Calculated properties

compound & space group & case & functional & remark & substitution energy [eV] \\
\hline
pyrite-type PdN2 & Pa-3 & Cu substituting for Pd, 1 in 16 & DFT (PBEsol) & doubtful & 0.5 \\
In$_2$Ga$_4$Te$_5$Se & - & antimony at the tellurium position (site 3 of 5) in a sheet, site fraction 1/15 & MACE-MPA-0 (machine-learned potential) & - & 0.8 \\